With r2SCAN, we obtain for monoclinic CO2 (C2/m) (remark: doubtful) a hole mass (harmonic mean over directions) of 1.964 m_e.